Relaxed structures from a DFT study of Se on As's site at the As core of the 30° Shockley partial in GaAs (F-43m)

They can include metastable forms and reference structures, such as a clean host or a free molecule. Learned potentials proposed many of the starting structures, and made any amorphous part.

The defect in the dipole's cell (As287Ga288Se, charge -1), relaxed in r2SCAN:
576
Lattice="21.4436 -19.6645 0.9696 20.3312 19.6645 -0.8532 0 0 16.0337" pbc="T T T"
As 12.496 9.406 -0.358
Ga 28.731 10.249 -0.287
As 17.192 6.128 -0.183
As 24.155 6.129 -0.151
Ga 26.461 6.95 -0.204
As 19.491 9.395 -0.162
As 26.433 9.405 -0.208
Ga 14.829 10.215 -0.231
Ga 21.807 10.213 -0.155
As 14.855 12.676 -0.203
As 21.914 2.854 -0.071
Ga 17.247 3.672 -0.118
Ga 24.218 3.675 -0.097
Ga 19.512 6.94 -0.15
As 21.815 12.668 -0.119
Ga 17.186 13.488 -0.128
Ga 24.126 13.495 -0.149
As 24.165 15.946 -0.073
Ga 15.111 0.399 0.035
Ga 22.026 0.401 0.046
As 17.249 15.943 -0.041
Ga 19.58 16.776 -0.012
As 12.823 -0.414 0.122
Ga 26.86 -2.859 0.238
Ga 13.017 -2.842 0.249
As 29.295 -6.941 0.404
Ga 10.707 -6.254 0.442
Se 10.677 -3.749 0.435
As 31.641 -3.587 0.396
Ga 31.622 -6.07 0.497
As 8.382 -6.97 0.596
Ga 6.133 -2.857 0.734
Ga 33.997 -2.809 0.864
As 6.252 -0.407 0.906
Ga 3.984 0.419 0.944
As 41.204 -0.425 1.117
Ga 38.921 0.411 1.172
As 4.236 2.873 1.21
As 34.157 -0.366 1.283
Ga 6.606 3.653 1.292
As 6.647 6.123 1.383
Ga 34.488 3.747 1.508
As 34.528 6.19 1.536
Ga 8.989 6.919 1.558
Ga 11.328 10.251 1.619
As 11.412 2.787 1.701
As 32.188 2.997 1.676
As 13.685 6.121 1.724
Ga 29.909 7.005 1.671
As 29.89 9.448 1.693
As 9.438 -0.568 1.772
Ga 13.719 3.658 1.802
Ga 27.679 3.683 1.85
As 27.623 6.141 1.791
Ga 16.01 6.94 1.806
As 16 9.399 1.786
As 22.963 9.392 1.845
Ga 18.325 10.213 1.84
Ga 25.271 10.21 1.807
As 25.264 12.66 1.84
As 18.427 2.856 1.909
As 25.382 2.858 1.91
Ga 20.739 3.669 1.919
As 20.679 6.123 1.862
Ga 22.991 6.939 1.854
As 18.343 12.67 1.877
Ga 20.664 13.492 1.895
As 23.22 -0.421 2.046
As 30.04 -0.409 1.954
Ga 25.519 0.404 2.008
As 20.718 15.947 1.981
Ga 23.038 16.785 1.959
As 16.242 -0.41 2.085
Ga 11.606 0.347 2.13
Ga 18.549 0.405 2.054
As 18.728 -16.789 2.213
Ga 21.043 -15.961 2.183
As 21.043 -3.686 2.186
Ga 16.385 -2.858 2.197
Ga 23.355 -2.872 2.191
As 21.109 -13.505 2.256
Ga 16.5 -12.67 2.312
Ga 23.432 -12.688 2.269
As 16.505 -10.219 2.332
As 23.453 -10.231 2.293
Ga 18.815 -9.406 2.29
Ga 25.78 -9.422 2.338
As 18.792 -6.954 2.269
As 25.77 -6.963 2.308
Ga 14.156 -6.142 2.334
Ga 21.104 -6.139 2.256
As 14.079 -3.691 2.285
As 28.051 -3.682 2.285
Ga 30.371 -2.823 2.322
Ga 11.866 -9.408 2.446
Ga 28.094 -6.139 2.38
Ga 32.165 0.656 2.377
As 30.451 -10.265 2.487
As 11.848 -6.947 2.47
As 32.792 -6.936 2.538
Ga 7.234 -6.186 2.638
Ga 9.459 -2.791 2.594
As 7.23 -3.752 2.702
Ga 35.134 -6.151 2.76
As 35.188 -3.693 2.846
Ga 37.544 -2.891 2.942
Ga 7.554 0.375 2.938
As 2.861 -0.416 2.962
Ga 0.57 0.416 3.033
As 37.78 -0.438 3.155
Ga 35.5 0.364 3.25
As 7.782 2.824 3.317
As 35.615 2.854 3.461
Ga 10.152 3.582 3.617
As 10.163 6.071 3.603
Ga 33.375 7.003 3.551
Ga 31.082 3.852 3.689
As 31.049 6.268 3.678
Ga 12.489 6.927 3.701
As 12.494 9.404 3.652
Ga 28.735 10.226 3.724
As 14.923 2.849 3.846
As 28.84 2.864 3.841
As 17.188 6.123 3.827
Ga 26.463 6.95 3.802
As 19.489 9.393 3.846
As 26.431 9.401 3.801
Ga 14.825 10.219 3.778
As 14.847 12.682 3.808
As 21.915 2.852 3.932
Ga 17.244 3.668 3.894
Ga 24.217 3.671 3.908
As 24.158 6.125 3.855
Ga 19.509 6.937 3.859
Ga 21.806 10.211 3.854
As 21.815 12.667 3.889
Ga 17.18 13.489 3.884
Ga 24.128 13.491 3.865
As 24.165 15.946 3.946
As 19.754 -0.417 4.049
Ga 22.052 0.401 4.035
Ga 28.912 0.381 3.978
As 17.236 15.945 3.978
Ga 19.567 16.777 3.999
As 26.628 -0.423 4.055
Ga 15.053 0.402 4.085
As 22.19 -16.785 4.178
Ga 17.578 -15.966 4.234
Ga 24.525 -15.963 4.188
As 17.563 -3.687 4.198
As 24.533 -3.696 4.218
Ga 19.868 -2.868 4.174
As 12.741 -0.427 4.197
As 17.642 -13.507 4.298
As 24.59 -13.504 4.275
Ga 19.954 -12.687 4.267
Ga 26.927 -12.698 4.342
As 19.969 -10.23 4.291
Ga 15.348 -9.406 4.342
Ga 22.287 -9.414 4.292
As 15.324 -6.958 4.325
As 22.269 -6.96 4.269
Ga 17.629 -6.138 4.269
Ga 24.59 -6.15 4.296
Ga 12.933 -2.864 4.303
Ga 26.849 -2.868 4.253
As 13.042 -10.221 4.419
As 26.954 -10.232 4.358
As 29.298 -6.938 4.411
As 31.656 -3.585 4.401
Ga 29.288 -9.413 4.464
Ga 10.666 -6.143 4.493
Ga 31.628 -6.069 4.503
As 10.645 -3.681 4.522
As 8.383 -6.995 4.617
Ga 6.145 -2.894 4.758
Ga 34.036 -2.846 4.856
As 6.347 -0.436 4.915
Ga 32.248 0.652 4.86
Ga 4.051 0.418 4.973
As 41.16 -0.422 5.129
Ga 38.87 0.413 5.203
As 4.242 2.876 5.221
As 34.367 -0.431 5.277
Ga 6.596 3.679 5.298
As 6.645 6.14 5.389
Ga 34.508 3.754 5.48
As 34.534 6.194 5.532
As 32.225 2.977 5.637
Ga 8.988 6.925 5.568
Ga 11.327 10.253 5.628
As 11.377 2.778 5.72
As 13.674 6.107 5.736
Ga 29.902 7.006 5.711
As 29.89 9.442 5.717
Ga 13.714 3.64 5.816
Ga 27.669 3.684 5.828
As 27.616 6.139 5.799
Ga 16.005 6.931 5.815
As 15.996 9.392 5.792
Ga 18.322 10.206 5.847
Ga 25.269 10.202 5.818
As 30.238 -0.351 5.949
As 18.439 2.856 5.914
As 25.375 2.855 5.918
Ga 20.748 3.67 5.926
As 20.682 6.123 5.869
Ga 22.993 6.936 5.859
As 22.96 9.388 5.853
As 25.257 12.65 5.856
As 18.341 12.663 5.882
Ga 20.661 13.487 5.903
Ga 18.598 0.407 6.037
Ga 25.483 0.401 6.043
As 20.71 15.942 5.985
Ga 23.026 16.783 5.97
As 16.312 -0.422 6.052
As 23.195 -0.425 6.065
As 18.716 -16.787 6.224
Ga 21.036 -15.96 6.193
As 21.039 -3.689 6.192
Ga 16.413 -2.872 6.201
Ga 23.35 -2.875 6.198
As 21.105 -13.503 6.265
Ga 16.505 -12.667 6.314
Ga 23.428 -12.684 6.278
As 16.505 -10.218 6.337
As 23.453 -10.226 6.302
Ga 18.815 -9.406 6.297
As 18.79 -6.954 6.275
As 25.777 -6.954 6.318
Ga 14.165 -6.161 6.337
Ga 21.101 -6.141 6.264
As 14.125 -3.713 6.271
As 28.073 -3.662 6.29
Ga 30.399 -2.785 6.32
Ga 11.613 0.37 6.264
Ga 11.878 -9.447 6.437
Ga 25.781 -9.415 6.35
As 11.871 -7.011 6.429
Ga 28.105 -6.125 6.387
As 30.451 -10.261 6.497
As 32.788 -6.934 6.548
Ga 7.227 -6.205 6.647
Ga 9.521 -2.998 6.638
As 7.224 -3.771 6.736
Ga 35.128 -6.149 6.778
As 35.172 -3.689 6.88
As 2.845 -0.416 6.945
Ga 37.522 -2.878 6.96
Ga 0.563 0.419 7.011
Ga 7.338 0.418 7.014
As 37.695 -0.417 7.198
As 9.518 -0.616 7.295
Ga 35.402 0.447 7.333
As 7.754 2.843 7.323
As 35.594 2.906 7.48
Ga 10.149 3.589 7.647
As 10.154 6.074 7.614
Ga 33.376 6.979 7.56
Ga 31.082 3.727 7.676
As 31.07 6.178 7.677
Ga 12.486 6.926 7.712
As 12.493 9.403 7.659
Ga 28.724 10.228 7.734
As 28.81 2.884 7.84
As 17.196 6.131 7.834
Ga 26.458 6.939 7.813
As 26.428 9.389 7.81
Ga 14.826 10.212 7.786
As 14.852 12.673 7.813
Ga 28.995 0.439 7.913
As 14.949 2.848 7.85
As 21.917 2.851 7.943
Ga 17.26 3.678 7.898
Ga 24.219 3.671 7.918
As 24.153 6.123 7.865
Ga 19.515 6.941 7.867
As 19.489 9.394 7.855
Ga 21.805 10.209 7.862
As 21.806 12.663 7.9
Ga 17.183 13.486 7.888
Ga 24.116 13.484 7.875
As 26.695 -0.411 8.033
As 17.242 15.941 7.975
As 24.14 15.935 7.956
Ga 19.57 16.776 8.006
As 12.967 -0.461 8.145
As 19.748 -0.418 8.066
Ga 15.212 0.408 8.057
Ga 22.04 0.399 8.055
As 22.188 -16.784 8.185
Ga 17.576 -15.958 8.248
Ga 24.522 -15.96 8.201
As 17.576 -3.692 8.211
As 24.538 -3.688 8.224
Ga 19.875 -2.869 8.186
As 17.637 -13.5 8.309
As 24.588 -13.503 8.282
Ga 19.951 -12.683 8.277
As 19.969 -10.226 8.299
Ga 22.287 -9.411 8.301
As 15.325 -6.97 8.335
As 22.271 -6.955 8.277
Ga 17.628 -6.144 8.279
Ga 24.593 -6.144 8.304
Ga 12.989 -2.919 8.288
Ga 26.858 -2.86 8.253
Ga 26.925 -12.702 8.358
As 13.039 -10.242 8.43
As 26.952 -10.236 8.37
Ga 15.344 -9.419 8.352
As 29.294 -6.938 8.422
As 31.64 -3.586 8.413
Ga 29.285 -9.414 8.474
Ga 10.732 -6.304 8.475
Ga 31.622 -6.068 8.514
As 10.76 -3.899 8.491
As 8.394 -7.005 8.621
Ga 6.107 -2.891 8.766
Ga 33.997 -2.807 8.88
As 6.148 -0.428 8.951
Ga 3.905 0.433 9.007
As 41.186 -0.424 9.119
Ga 38.908 0.413 9.179
As 4.221 2.879 9.24
As 34.157 -0.364 9.297
Ga 6.593 3.661 9.331
As 6.641 6.127 9.408
Ga 34.486 3.749 9.526
As 34.525 6.191 9.556
Ga 8.984 6.92 9.585
Ga 11.327 10.251 9.637
As 11.43 2.797 9.711
As 32.187 2.996 9.693
As 13.69 6.125 9.741
Ga 29.907 6.993 9.689
As 29.894 9.43 9.71
As 9.583 -0.631 9.85
Ga 13.744 3.665 9.818
As 27.621 6.133 9.808
Ga 16.016 6.943 9.823
As 16 9.4 9.803
Ga 25.273 10.208 9.823
As 18.442 2.858 9.923
As 25.38 2.855 9.928
Ga 20.749 3.673 9.935
Ga 27.677 3.678 9.868
As 20.683 6.126 9.878
Ga 22.994 6.94 9.87
As 22.964 9.392 9.862
Ga 18.325 10.212 9.857
As 18.337 12.668 9.895
As 25.268 12.657 9.858
Ga 20.656 13.488 9.915
As 30.038 -0.408 9.972
Ga 25.518 0.402 10.027
As 20.702 15.942 10
Ga 23.017 16.779 9.986
As 16.328 -0.42 10.09
As 23.219 -0.421 10.066
Ga 11.781 0.378 10.095
Ga 18.607 0.409 10.066
As 18.722 -16.787 10.23
Ga 21.037 -15.958 10.201
As 21.044 -3.686 10.205
Ga 16.427 -2.872 10.213
Ga 23.356 -2.872 10.208
As 21.104 -13.502 10.273
Ga 16.499 -12.67 10.33
Ga 23.427 -12.686 10.288
As 23.449 -10.229 10.311
Ga 18.813 -9.407 10.308
As 18.791 -6.954 10.287
As 25.767 -6.962 10.328
Ga 14.171 -6.168 10.348
Ga 21.103 -6.139 10.273
As 14.143 -3.719 10.29
As 28.049 -3.68 10.302
Ga 30.37 -2.822 10.339
As 16.503 -10.22 10.35
Ga 25.777 -9.421 10.361
Ga 28.092 -6.138 10.398
Ga 9.577 -3.024 10.444
Ga 32.165 0.655 10.395
As 30.449 -10.264 10.506
Ga 11.888 -9.472 10.463
As 11.89 -7.045 10.469
As 32.791 -6.936 10.554
Ga 7.238 -6.184 10.64
As 7.257 -3.746 10.717
Ga 35.132 -6.151 10.776
As 35.185 -3.693 10.863
Ga 7.481 0.359 10.906
Ga 37.54 -2.89 10.959
As 2.777 -0.423 10.987
Ga 0.51 0.421 11.048
As 37.777 -0.437 11.171
Ga 35.498 0.365 11.266
As 7.809 2.796 11.321
As 35.612 2.856 11.48
As 10.166 6.063 11.616
Ga 33.378 6.995 11.583
Ga 10.185 3.571 11.653
Ga 31.082 3.849 11.709
As 31.049 6.265 11.699
Ga 12.491 6.928 11.719
As 12.494 9.404 11.668
Ga 28.735 10.224 11.733
As 17.196 6.13 11.843
Ga 26.463 6.949 11.818
As 26.432 9.399 11.816
Ga 14.825 10.219 11.795
As 14.845 12.683 11.825
As 14.945 2.854 11.859
As 28.839 2.863 11.86
Ga 17.259 3.677 11.907
Ga 24.217 3.671 11.926
As 24.159 6.125 11.873
Ga 19.515 6.942 11.875
As 19.492 9.396 11.863
Ga 21.808 10.213 11.87
As 21.815 12.667 11.906
Ga 17.177 13.489 11.903
Ga 24.127 13.493 11.877
Ga 28.91 0.381 11.998
As 21.916 2.854 11.951
As 17.23 15.944 11.996
As 24.174 15.944 11.955
Ga 19.559 16.777 12.02
As 12.867 -0.432 12.145
As 19.763 -0.415 12.084
As 26.626 -0.422 12.075
Ga 15.139 0.407 12.058
Ga 22.057 0.402 12.061
As 22.177 -16.783 12.198
Ga 24.514 -15.957 12.219
As 17.578 -3.688 12.228
As 24.53 -3.694 12.238
Ga 19.879 -2.866 12.199
Ga 17.574 -15.964 12.253
As 17.639 -13.505 12.318
As 24.584 -13.501 12.294
Ga 19.951 -12.685 12.286
As 19.966 -10.228 12.31
Ga 22.284 -9.413 12.311
As 22.267 -6.958 12.288
Ga 17.634 -6.139 12.293
Ga 24.588 -6.148 12.316
Ga 12.966 -2.881 12.266
Ga 26.847 -2.867 12.272
Ga 26.925 -12.706 12.374
As 26.953 -10.238 12.379
Ga 15.35 -9.411 12.367
As 15.33 -6.963 12.351
As 29.297 -6.939 12.429
As 31.655 -3.585 12.418
As 13.047 -10.233 12.46
Ga 29.286 -9.415 12.484
Ga 10.708 -6.217 12.452
Ga 31.627 -6.07 12.52
As 10.713 -3.789 12.454
As 8.397 -6.999 12.616
Ga 6.147 -2.863 12.756
Ga 34.035 -2.846 12.874
As 6.261 -0.413 12.913
Ga 32.25 0.65 12.879
Ga 3.99 0.413 12.966
As 41.141 -0.423 13.158
Ga 38.857 0.412 13.227
As 4.239 2.867 13.236
As 34.37 -0.432 13.296
Ga 6.618 3.624 13.328
As 6.653 6.103 13.407
Ga 34.508 3.753 13.504
As 34.535 6.194 13.563
Ga 8.99 6.913 13.586
Ga 11.326 10.25 13.645
As 9.441 -0.555 13.726
As 11.422 2.788 13.73
As 32.225 2.976 13.657
As 13.688 6.122 13.75
Ga 29.903 7.011 13.729
As 29.89 9.45 13.733
Ga 13.729 3.659 13.827
Ga 27.669 3.686 13.847
As 27.617 6.143 13.817
Ga 16.013 6.941 13.83
As 16.001 9.399 13.809
Ga 25.275 10.212 13.831
As 18.437 2.859 13.934
As 25.375 2.857 13.937
Ga 20.747 3.672 13.945
As 20.684 6.126 13.887
Ga 22.995 6.941 13.877
As 22.966 9.394 13.87
Ga 18.326 10.211 13.864
As 18.344 12.666 13.899
As 25.27 12.662 13.865
Ga 20.663 13.489 13.919
As 30.239 -0.352 13.966
As 20.716 15.943 13.999
Ga 23.033 16.783 13.979
As 16.294 -0.414 14.086
As 23.193 -0.423 14.093
Ga 11.62 0.342 14.118
Ga 18.586 0.409 14.067
Ga 25.481 0.403 14.065
As 18.711 -16.788 14.243
Ga 21.03 -15.959 14.213
As 21.039 -3.687 14.22
Ga 16.412 -2.862 14.221
Ga 23.35 -2.873 14.222
As 21.103 -13.502 14.283
Ga 16.505 -12.666 14.337
Ga 23.426 -12.683 14.298
As 23.452 -10.225 14.319
Ga 18.815 -9.405 14.32
As 18.79 -6.952 14.301
As 25.777 -6.954 14.335
Ga 21.101 -6.139 14.286
As 14.115 -3.704 14.278
As 28.074 -3.662 14.307
Ga 30.399 -2.786 14.338
As 16.506 -10.217 14.363
Ga 25.782 -9.415 14.369
Ga 14.171 -6.153 14.358
Ga 28.105 -6.125 14.404
Ga 9.5 -2.85 14.384
As 30.451 -10.27 14.512
Ga 11.876 -9.435 14.472
As 11.871 -6.987 14.453
As 32.788 -6.936 14.565
Ga 7.239 -6.177 14.634
As 7.259 -3.743 14.734
Ga 35.127 -6.149 14.796
As 35.171 -3.69 14.899
Ga 37.522 -2.879 14.98
As 2.834 -0.419 14.961
Ga 7.574 0.338 14.99
Ga 0.56 0.419 15.035
As 37.697 -0.419 15.227
Ga 35.405 0.443 15.355
As 7.802 2.8 15.35
As 35.597 2.901 15.5
As 10.167 6.069 15.626
Ga 33.372 6.994 15.587
Ga 10.167 3.581 15.655
Ga 31.083 3.731 15.694
As 31.069 6.184 15.696
Ga 12.49 6.93 15.726
Ga 28.997 0.441 15.93
As 14.932 2.849 15.869
As 28.812 2.886 15.857
As 19.726 -0.414 16.099
As 26.698 -0.41 16.05
As 22.19 -16.785 16.199
Ga 24.527 -15.961 16.213
As 17.558 -3.683 16.239
As 24.541 -3.687 16.243
Ga 19.864 -2.865 16.209
Ga 17.577 -15.96 16.268
As 17.64 -13.502 16.329
As 24.591 -13.504 16.297
Ga 19.953 -12.684 16.296
As 19.971 -10.227 16.318
Ga 22.289 -9.411 16.32
As 22.274 -6.956 16.295
Ga 17.625 -6.135 16.302
Ga 24.595 -6.143 16.321
Ga 26.932 -12.712 16.367
As 26.956 -10.242 16.382
Ga 15.342 -9.409 16.375
As 15.318 -6.957 16.362
As 13.032 -10.22 16.466
Ga 29.287 -9.418 16.488
